DFT results

Calculations on an atomically thin sheet of AlGaTeSe with DFT-PBE (remark: doubtful) yield an E_vac − E_VBM of 5.28 eV.
Calculations on YCl3 (space group C2/m) with rVV10 yield a hole conductivity effective mass (directional harmonic mean) of 1.387 m₀.
Calculations on MoP (space group P-6m2) with vdW-DF-C09 yield a mean density of states in a window of roughly ±0.2 eV centred on EF of 0.380 states/eV per atom and a Fermi velocity averaged over the Fermi surface of 6.347 10⁵ m/s.
Calculations on Ta2SnGeO8 (space group I-4) with MACE-MPA-0 (machine-learned potential) yield a bulk modulus K of 155 GPa.
Calculations on C substituting for N in MgGeN2 (space group R-3m) (1 in 14) with DFT-r2SCAN yield a substitution energy of 3.79 eV.
Calculations on Ti2NbN3 (space group I4/mmm) with PET-OMAD-S (machine-learned potential) yield a bulk modulus K of 259 GPa.
With DFT-PBEsol, we obtain for the (100) surface of FeAlF5 (space group Immm) (3.6 Å film) an average nearest-neighbor distance of 1.797 angstrom, a film thickness t from the outermost nuclear positions of 2.339 angstrom and a shortest interatomic contact of 1.687 angstrom.
With MACE-MPA-0 (machine-learned potential), we obtain for a (11-20)-oriented ZrRuN2 surface (space group R-3m) (film thickness 4.9 Å) a γ_surf of 1.61 J/m².